Relaxed structures from a DFT study of these cases:
- bulk tetragonal (P4mm) PbZr0.5Ti0.5O3; ordered alloy, stress-free
- bulk CsCl-type CoAl; stress-free
- a shorted capacitor of tetragonal (P4mm) PbZr0.5Ti0.5O3 (001) between Co-ended CoAl(001) electrodes; 16 cation planes thick, ending in (Zr,Ti)O2 below and PbO above, ordered alloy, CsCl-type CoAl strained to fit the film, abrupt single-domain model

They can include metastable forms, forms that only their symmetry keeps from distorting, and reference structures, such as a clean host or a free molecule. Many lattices were held, and may come from another functional. Learned potentials proposed many of the starting structures, and made any amorphous part.

A periodic stack of film and electrode (12 Al, 16 Co, 48 O, 16 Pb, 8 Ti and 8 Zr atoms), relaxed in r2SCAN+rVV10 with its third lattice vector free, with forces of up to 0.20 eV/Å left:
108
Lattice="5.6398 0 0 0 5.6398 0 1.4099 1.4099 44.2493" pbc="T T T"
Pb 0.007 0.064 0.021
Pb 2.884 2.827 0.021
O 1.348 1.443 1.623
O 4.283 1.463 1.635
O 1.37 4.19 1.609
O 4.263 4.168 1.623
Zr 2.837 5.657 1.923
Ti 5.675 2.855 1.984
O 5.72 2.9 3.752
O 2.9 5.72 3.919
Pb 2.9 2.9 4.271
Pb 5.72 5.72 4.271
O 1.442 1.539 5.861
O 4.358 1.539 5.859
O 1.442 4.262 5.863
O 4.358 4.262 5.861
Ti 5.72 2.9 6.223
Zr 2.9 5.72 6.151
O 5.72 2.9 7.99
O 2.9 5.72 8.154
Pb 2.9 2.9 8.507
Pb 5.72 5.72 8.507
O 1.442 1.539 10.096
O 4.358 1.539 10.096
O 1.442 4.262 10.096
O 4.358 4.262 10.096
Zr 2.9 5.72 10.386
Ti 5.72 2.9 10.459
O 5.72 2.9 12.225
O 2.9 5.72 12.389
Pb 2.9 2.9 12.742
Pb 5.72 5.72 12.742
O 1.442 1.539 14.331
O 4.358 1.539 14.331
O 1.442 4.262 14.331
O 4.358 4.262 14.331
Zr 2.9 5.72 14.62
Ti 5.72 2.9 14.693
O 5.72 2.9 16.459
O 2.9 5.72 16.623
Pb 2.9 2.9 16.977
Pb 5.72 5.72 16.977
O 1.442 1.539 18.565
O 4.358 1.539 18.566
O 1.442 4.262 18.565
O 4.358 4.262 18.565
Ti 5.72 2.9 18.928
Zr 2.9 5.72 18.855
O 5.72 2.9 20.695
O 2.9 5.72 20.858
Pb 2.9 2.9 21.207
Pb 5.72 5.72 21.207
O 1.442 1.539 22.794
O 4.358 1.539 22.785
O 1.442 4.262 22.797
O 4.358 4.262 22.794
Ti 5.72 2.9 23.148
Zr 2.9 5.72 23.092
O 5.728 2.908 24.916
O 2.962 5.782 25.095
Pb 3.041 3.001 25.418
Pb 5.821 5.861 25.418
O 1.54 1.64 26.98
O 4.457 1.637 27.009
O 1.539 4.359 26.98
O 4.46 4.36 26.98
Zr 3.018 5.838 27.326
Ti 5.854 3.035 27.351
O 5.784 2.964 29.168
O 2.888 5.707 29.373
Pb 3.373 3.35 29.528
Pb 6.17 6.193 29.528
Co 5.486 2.666 31.377
Co 2.659 5.479 31.395
Co 2.459 2.458 31.592
Co 5.278 5.279 31.592
Al 1.101 1.101 32.82
Al 4.017 1.197 32.797
Al 3.921 3.921 32.82
Al 1.197 4.017 32.796
Co 5.41 2.59 34.227
Co 2.59 5.41 34.229
Co 2.568 2.566 34.258
Co 5.386 5.388 34.258
Al 1.177 1.176 35.649
Al 4.007 1.188 35.646
Al 1.188 4.008 35.644
Al 3.996 3.997 35.649
Co 2.606 2.598 37.045
Co 5.424 2.604 37.039
Co 2.613 5.433 37.039
Co 5.418 5.426 37.045
Al 6.859 4.039 38.442
Al 4.025 4.026 38.482
Al 6.846 6.845 38.482
Al 4.038 6.857 38.512
Co 2.6 2.648 39.803
Co 5.489 2.669 39.794
Co 2.622 5.442 39.8
Co 5.468 5.42 39.803
O 5.576 2.756 41.641
O 2.628 2.73 41.658
O 5.55 5.448 41.658
O 2.653 5.473 41.652
Zr 4.131 6.95 41.946
Ti 6.952 4.133 42.025
O 6.954 4.134 43.797
O 4.204 7.024 43.921

A periodic stack of film and electrode (12 Al, 16 Co, 48 O, 16 Pb, 8 Ti and 8 Zr atoms), relaxed in r2SCAN+rVV10 with its third lattice vector free, with forces of up to 0.13 eV/Å left:
108
Lattice="5.6398 0 0 0 5.6398 0 1.4099 1.4099 43.6807" pbc="T T T"
Pb 0.184 0.37 0.049
Pb 3.19 3.004 0.049
O 1.345 1.454 1.678
O 4.316 1.496 1.657
O 1.396 4.216 1.741
O 4.274 4.165 1.678
Zr 2.876 5.696 1.884
Ti 0.1 2.92 2.037
O 5.665 2.845 3.801
O 2.861 5.681 3.899
Pb 2.892 2.875 4.258
Pb 5.695 5.712 4.258
O 1.389 1.486 5.863
O 4.306 1.486 5.868
O 1.389 4.209 5.862
O 4.306 4.209 5.863
Zr 2.847 5.667 6.126
Ti 5.667 2.847 6.213
O 5.667 2.847 7.987
O 2.847 5.667 8.135
Pb 2.847 2.847 8.471
Pb 5.667 5.667 8.471
O 1.389 1.486 10.077
O 4.306 1.486 10.077
O 1.389 4.209 10.077
O 4.306 4.209 10.077
Zr 2.847 5.667 10.344
Ti 5.667 2.847 10.426
O 5.667 2.847 12.2
O 2.847 5.667 12.355
Pb 2.847 2.847 12.687
Pb 5.667 5.667 12.687
O 1.389 1.486 14.293
O 4.306 1.486 14.293
O 1.389 4.209 14.293
O 4.306 4.209 14.293
Ti 5.667 2.847 14.643
Zr 2.847 5.667 14.561
O 5.667 2.847 16.416
O 2.847 5.667 16.572
Pb 2.847 2.847 16.905
Pb 5.667 5.667 16.905
O 1.389 1.486 18.511
O 4.306 1.486 18.511
O 1.389 4.209 18.511
O 4.306 4.209 18.511
Zr 2.847 5.667 18.779
Ti 5.667 2.847 18.862
O 5.667 2.847 20.635
O 2.847 5.667 20.791
Pb 2.847 2.847 21.125
Pb 5.667 5.667 21.125
O 1.389 1.486 22.732
O 4.306 1.486 22.732
O 1.389 4.209 22.732
O 4.306 4.209 22.732
Zr 2.847 5.667 22.996
Ti 5.667 2.847 23.084
O 5.667 2.847 24.856
O 2.847 5.667 25.012
Pb 2.847 2.847 25.347
Pb 5.667 5.667 25.347
O 1.373 1.481 26.955
O 4.297 1.478 26.954
O 1.369 4.189 26.954
O 4.301 4.193 26.955
Zr 2.83 5.65 27.213
Ti 5.648 2.829 27.32
O 5.637 2.817 29.113
O 2.807 5.627 29.21
Pb 2.781 2.787 29.567
Pb 5.606 5.601 29.567
O 1.324 1.423 31.13
O 4.244 1.424 31.13
O 1.325 4.145 31.13
O 4.242 4.144 31.13
Ti 5.603 2.783 31.413
Zr 2.784 5.604 31.392
Co 1.332 1.383 33.094
Co 4.206 1.387 33.094
Co 1.334 4.154 33.093
Co 4.203 4.152 33.094
Al 2.763 2.764 34.385
Al 5.585 2.765 34.437
Al 2.765 5.585 34.399
Al 5.583 5.583 34.385
Co 1.348 1.346 35.832
Co 4.166 1.347 35.83
Co 1.349 4.169 35.828
Co 4.166 4.168 35.832
Al 2.749 2.751 37.234
Al 5.573 2.753 37.239
Al 2.751 5.571 37.237
Al 5.571 5.569 37.234
Co 1.331 1.332 38.629
Co 4.156 1.336 38.629
Co 1.336 4.156 38.626
Co 4.152 4.151 38.629
Al 2.729 2.724 40.065
Al 5.559 2.739 40.072
Al 5.544 5.549 40.065
Al 2.745 5.565 40.06
Co 4.116 4.134 41.306
Co 6.954 6.936 41.306
Co 6.976 4.157 41.459
Co 4.158 6.978 41.515
O 6.941 4.121 43.26
O 4.183 7.003 43.35
